Calculated properties

| Formula | Symmetry | Case | Theory | Remark | Result |
|---|---|---|---|---|---|
| Σ3 [1-10] tilt ATGB in fcc Al with (331) and (5 5 11) terminating planes | - | - | RPBE | the same calculation in r2SCAN missed its lab check | σ_GB (grain boundary energy) 0.207 J/m^2 |
| amorphous SiO2 with 4.1 OH per nm² | - | reaction O-H* + Ru(EtCp)2 → O-Ru(EtCp)* + EtCpH (Ru(EtCp)2 = bis(ethylcyclopentadienyl)ruthenium) at a full inhibitor layer of butyl(dimethylamino)dimethylsilane (bound by SiMe2(nBu)(NMe2) + H* → SiC6H15* + C2H7N; 2.1 per nm²), 1.45 nm² cell, gas at 10 Pa | transition-state theory on ωB97M-V//r2SCAN+rVV10 | not checked against measurements; an unconfirmed saddle; one patch of a glass that a learned potential made; the separated products may be too high; the slab has a lower form; with estimated vibrations | log10 of the net rate per site in s⁻¹ at 150 °C, for this reaction in the absence of competing ones -27.5; log10 of the net rate per site in s⁻¹ at 250 °C, for this reaction in the absence of competing ones -22.9; log10 of the net rate per site in s⁻¹ at 350 °C, for this reaction in the absence of competing ones -19.7 |
| c-BN | - | carbon on the boron site (C_B), charge +1, no free-carrier scattering, 1e20 defects/cm³ | PBEsol (partly with r2SCAN force constants) + T-matrix and Boltzmann transport | the same calculation in r2SCAN missed its lab check on dopants that give free carriers; the defect's scattering is probably a little low | relative decrease in lattice thermal conductivity κ_L at 300 K 6.0 %; 300 K thermal resistivity rise due to defects 0.073 m K/kW |
| monoclinic HfO2 | P21/c | interstitial H, net spin 0 μB at charge +1 and 1 μB at charge 0, in a metastable form at charge 0 | HISS | one charge is never the lowest (negative U); the host also self-traps holes; such values missed their lab check | E_em^vert (h⁺ capture, initial q = 0) 5.10 eV |
| reduced-density amorphous InGaZnO4 (ρ = 5.24 g cm⁻³) | - | random atom, defect-free | r2SCAN ΔSCF | not checked against measurements; a learned potential made the glass | Zn 2p ⟨ΔE_b⟩ over 16 sites (zero at the mean Zn binding energy of the film without defects) 0.16 eV; minimum ΔE_B(Zn 2p) over 16 sites, referenced to the mean for Zn in the defect-free film -0.48 eV; Zn 2p chemical shift with respect to the average Zn 2p binding energy in the defect-free film, highest of 16 sites 0.82 eV; dispersion (1 s.d.) of zinc 2p core-level shifts among 16 sites 0.37 eV |
| first transition state along the H3PO4-mediated Si–N hydrolysis pathway of an aqueous Si(OH)3-NHSiH3 cluster representing Si3N4 | - | 3 further explicit waters, etchant at 1 mol/L, associative path; at this point: Si-O forms | ωB97M-V/SMD//B3LYP-D4 | - | WBI(Si–N_leaving) 0.50; partial charge on the central Si from IAO population analysis 1.87 e; IAO partial charge of the leaving nitrogen atom -0.95 e; forming-bond Si–O Wiberg index 0.22 |
| the reaction Al(C2H5)* → Al* + C2H5* on Al/Ir-terminated IrAl(110) | - | - | rev-vdW-DF2 | a much lower path may exist | Al-C separation at the saddle point for the dissociating bond 2.69 angstrom; magnitude of the TS imaginary frequency with the slab atoms held fixed 76 cm^-1; net adsorbate charge at the transition state from Bader analysis 0.68 e; ZPE correction to E_a,fwd -0.04 eV |
| aqueous Si(OH)F2-OSiH3 + HF + H3O⁺ reaction (Si–O cleavage, SiO2 cluster model) | - | 3 further explicit waters, etchant at 1 mol/L, its parts already together, associative path | ωB97M-V/SMD//B3LYP-D4 | this method missed its lab check | ΔG_RC relative to isolated reactants (T = 25 °C) 27.5 kJ mol⁻¹; ΔG‡(TS1) vs. separated reactants (Si–F formation + H transfer, 25 °C) 45.9 kJ mol⁻¹; Gibbs free energy of the first intermediate (adduct) relative to the separated reactants at 25 °C 24.8 kJ mol⁻¹; ΔG of TS2 vs. separated reactants (H transfer, 25 °C) 34.4 kJ mol⁻¹; Gibbs free energy of the second intermediate (adduct) relative to the separated reactants at 25 °C 24.3 kJ mol⁻¹; ΔG‡ for Si-O bond cleavage via TS3 measured from the separated reactants at 25 °C 30.7 kJ mol⁻¹ |
| acid dissociation [Pd(OH)2(H2O)2] ⇌ [Pd(OH)3(H2O)]⁻ + H⁺ in water | - | - | ωB97M-V/SMD//B3LYP-D4 with 12 explicit outer waters | this method missed its lab check; the method's mean absolute error on like measurements is 1.6 log units | −log₁₀ K_a (T = 25 °C) 8.2; standard molar Gibbs energy of reaction at 25 °C 46.7 kJ mol⁻¹ |
| gaseous GaF(CH3)2 | - | - | r2SCAN+rVV10 | - | dimerization energy per dimer, negative if bound -1.79 eV |
| Cu2GeS3 | Imm2 | r2SCAN structure, axes a < c < b | PBEsol + Boltzmann transport with a constant mean free path | the same calculation in r2SCAN missed its lab check; its Fermi surface is small, so slight doping could change this greatly; it has a gap, or nearly one, in some functional, so may be no metal; so anisotropic that a polycrystal's value can lie far from the mean | 1/(e·abs(mean R_H)) at 295 K 0.0674 ×10²² cm⁻³; Hall mobility μ_H at 295 K per nanometer of mean free path 4.83 cm2/V·s |
| surface reaction IrF_ad → Ir_ad + F_ad on O/Ir(111) (O precoverage 7.8 atoms nm⁻²) | - | 1.03 nm² cell | harmonic transition-state theory on RPBE//rev-vdW-DF2 | the barrier may be too high, as the path starts above the reactants' lowest state | log10 of the forward rate constant in s⁻¹ at 200 °C 0.7; log10 of the forward rate constant in s⁻¹ at 300 °C 2.7; log10 of the forward rate constant in s⁻¹ at 400 °C 4.2; log10 of the reverse rate constant in s⁻¹ at 300 °C, per site at unit coverages 4.5 |
| gaseous RhH(NH2)Cl(CO)2 | - | - | ωB97X-D3(BJ) | - | dipole moment 4.42 D |
| antipolar orthorhombic (Pbca) HfO2 with Zr on 50% of the cation sites, with the dopants filling adjacent cation planes in turn, normal to the polar phase's a axis | - | stress-free, Hf16Zr16O64 cell | r2SCAN+rVV10 | - | V/N_cation 33.25 Å³ |
| amorphous mixed oxide of indium, gallium and zinc in the atomic proportions 4:2:3 | - | O atom (bonded to 3 In and 1 Zn; 3.24 Å from the defect) at interstitial H (charge -1; as H on metal; nearest metals In at 1.9 Å, In at 1.9 Å, Ga at 2.8 Å, Ga at 2.9 Å and In at 3.2 Å) | HSE06 on r2SCAN geometries | such values missed their lab check; a learned potential made the glass; usually not the lowest form at this charge | C_Q(¹⁷O) 4.50 MHz |
| a-Si3N4 with an areal density of 4.3 per nm² for NH2 and 4.3 per nm² for NH | - | (1,3-cyclohexadiene)(p-cymene)ruthenium adsorbed on a full inhibitor layer of acetic acid (bound by AcOH + NH2* → C2H3O2* + NH3; 4.3 per nm²), less one molecule per cell,, 1.16 nm² cell | transition-state theory on HSE06-D3(BJ)//r2SCAN+rVV10 | not checked against measurements; one patch of a glass that a learned potential made; the slab has a lower form; with estimated vibrations | Arrhenius E_des for intact molecular desorption at 250 °C 0.93 eV; log10(k_des/s⁻¹) for molecular desorption at 150 °C 7.8; log10(k_des/s⁻¹) for molecular desorption at 250 °C 10.0; log10(k_des/s⁻¹) for molecular desorption at 350 °C 11.4 |
| CH3F* dissociation into CH3* and F* on the Si-terminated C49-TiSi2(021) surface (a < c < b) | - | - | RPBE//rev-vdW-DF2 | not checked against measurements | ΔE_rxn (species adsorbed separately) -2.06 eV |
| interstitial H in amorphous In-Zn-O with an In/Zn atomic ratio of 2/1 | - | mean over sites, Fermi level at the conduction band minimum, against ½H2 | DD-PBE0 | a learned potential made the glass; not checked against measurements; some of its traps are shallow in r2SCAN, and may ionise in a larger cell | charged-state formation energy (q = -1) 0.52 eV; formation energy in charge state -1 (hydride configurations only for charge -1) 1.10 eV |
| adsorbate-free Ge(100) with p(2×2) dimer buckling | - | AsH3 adsorbed, 1.28 nm² cell | r2SCAN+rVV10 | - | adsorption energy of the intact molecule, negative when bound -0.82 eV |
| amorphous mixed oxide of indium, gallium and zinc in the atomic proportions 1:1:4 | - | O atom (of those within 4 Å) whose 1s level changes most at an O vacancy holding one H (charge +1) | LAK ΔSCF on r2SCAN geometries | not checked against measurements; a learned potential made the glass; without the cell's charged background, about 0.2 eV higher per unit of positive charge; some sites include a lasting rearrangement of the glass | O 1s ⟨ΔE_b⟩ over 12 sites (zero at the mean O binding energy of the film without defects) 0.23 eV; minimum ΔE_B(O 1s) over 12 sites, referenced to the mean for O in the defect-free film -0.81 eV; O 1s chemical shift with respect to the average O 1s binding energy in the defect-free film, highest of 12 sites 0.83 eV; site-averaged oxygen 1s core-electron binding energy shift (ΔCEBE) for the 3 sites bonded to 1 gallium and 3 zinc atoms, relative to the oxygen mean in the defect-free film 0.21 eV; site-averaged oxygen 1s core-electron binding energy shift (ΔCEBE) for the 3 sites bonded to 2 indium and 2 zinc atoms, relative to the oxygen mean in the defect-free film 0.47 eV; O 1s core-level shift (CLS) averaged over the 3 sites with 4 Zn as bonded neighbours and referenced to the mean O binding energy in the defect-free film 0.21 eV |
| gaseous Si(iPr)3 | - | name: triisopropylsilicon | ωB97X-D3(BJ) | - | Si–C distance (center to ligand) 1.904 angstrom; smallest angle between two Si–C bonds at the same Si atom 110 deg; maximum bond angle θ(C-Si-C) 112 deg |
| CCHCCHCO* → CHCCHC* + CO* on Rh(111) | - | - | harmonic transition-state theory on r2SCAN+rVV10//rev-vdW-DF2 | the same calculation in rev-vdW-DF2 missed its lab check on barriers; the slab's lower magnetic state isn't used | log10 of the forward rate constant in s⁻¹ at 200 °C 4.7; log10 of the forward rate constant in s⁻¹ at 300 °C 6.4; log10 of the forward rate constant in s⁻¹ at 400 °C 7.6; log10 of the reverse rate constant in s⁻¹ at 300 °C, per site at unit coverages -0.2 |
| Ta3AlC2 MAX phase | - | (11-20) top surface, current along [1-100], single crystal with fully diffuse surfaces | r2SCAN + a Boltzmann size-effect model | not checked against measurements; its bulk resistivity comes from a calculation that missed its lab check | electrical resistivity at T = 295 K for a square cross-section interconnect line with 5 nm width 150 μΩ cm; electrical resistivity at T = 295 K for a square cross-section interconnect line with 10 nm width 88.3 μΩ cm; electrical resistivity at T = 295 K for a square cross-section interconnect line with 20 nm width 56.2 μΩ cm |
| the aqueous reaction H2O + Si(OSiH3)4 → SiH3(OH) + Si(OH)(OSiH3)3 | - | undissociated molecules at 1 mol/L in pure water, no explicit solvent | DLPNO-CCSD(T)/CBS//B3LYP-D4 plus ωB97M-V/SMD solvation | checked against only a few measurements | reaction free energy at 25 °C 9.8 kJ mol⁻¹ |
| gas-phase dissociative electron attachment e⁻ + Si(NHMe) → Si⁻ + NHMe | - | - | B2GP-PLYP-D3(BJ)//ωB97X-D3(BJ) | not checked against measurements | thermochemical reaction threshold ΔE(0 K) 2.90 eV |
| a-La2Si2O7 | - | reaction La-O + HF → La-F + H-O of one molecule with one La-O bond, at one 2.36 Å bond picked for a low transition state and for a low product, with the attacked La bonded to 7 O, and the leaving O to 3 La at angles of 109° and 110° to the bond | rev-vdW-DF2 on r2SCAN+rVV10 geometries | the same calculation in r2SCAN+rVV10 missed its lab check on reaction energies; a learned potential made the glass; other bonds change too; the search is unsure in glasses with a metal; the molecule falls apart with no barrier; the attacked bond doesn't fully break | ΔE_r with respect to the isolated gas molecule and the empty glass host (exothermic if < 0) -2.45 eV |
| cubic Y2O3 | - | molybdenum on the yttrium site (Mo_Y), on the 8a site with 6 O neighbours at a mean 2.28 Å | r2SCAN with HSE06 band edges | less sure for a partly filled d or f shell; the carriers may be the host's own; a charge may not be stable; the host's gap may be too narrow | acceptor ionization energy (0/−1) 5.43 eV; (0/−1) acceptor level below the conduction band 0.22 eV |
| free-standing (112) slab of tetragonal (P42/nmc) ZrO2 with 8 cation layers | - | indexed on a 3.6 × 3.6 × 5.2 Å cell, with 1 × (3 O replaced by 2 N) on each face per 37 Å² cell | PBEsol on r2SCAN+rVV10 geometries | not checked against measurements; it may have no barrier to the lower form; only metastable | surface energy (mean of both faces, relative to the crystal and free NH3 and H2O at 0 K) 3.2 J/m^2; E_rel w.r.t. bulk monoclinic P21/c, NH3(g) and H2O(g) at 0 K 1015.1 meV per cation; energy of the substituted film plus released H2O minus that of the bare film plus consumed NH3, per 3 O replaced by 2 N 3.821 eV; magnitude of the vacuum potential step across the slab 0.15 eV |
| elementary step SiClF* → SiF* + Cl* at the Si/Ti-terminated (0001) surface of Ti5Si3 | - | - | rev-vdW-DF2 | not checked against measurements; the program warned about an electronic state | ΔE_rxn (species adsorbed separately) -0.88 eV |
| isolated neutral Ne–I atom pair | - | lowest electronic state found, spin-unrestricted | scalar-relativistic r2SCAN | - | total spin squared ⟨S²⟩ at an interatomic distance of 1.8 Å 0.75; total spin squared ⟨S²⟩ at an interatomic distance of 2 Å 0.75; total spin squared ⟨S²⟩ at an interatomic distance of 2.2 Å 0.75; total spin squared ⟨S²⟩ at an interatomic distance of 2.4 Å 0.76; total spin squared ⟨S²⟩ at an interatomic distance of 2.6 Å 0.76; total spin squared ⟨S²⟩ at an interatomic distance of 2.8 Å 0.76 |
| gaseous IrO | - | name: iridium monoxide | B2GP-PLYP-D3(BJ)//ωB97X-D3(BJ) | not checked against measurements; includes a large, rough spin-orbit shift; a ground state's spin is unsure | vertical electron affinity (VEA) 2.01 eV; adiabatic electron affinity (AEA) 2.02 eV |
| bilayer of WSSe (S-W-Se from the bottom) on MoSSe (S-Mo-Se from the bottom) in AbA AbA stacking | - | sites lettered from the bottom, anions in capitals, strained to a common lattice | HSE06-D3(BJ) on r2SCAN+rVV10 geometries | not checked against measurements | electrostatic potential difference (vacuum above minus vacuum below) 1507.2 mV |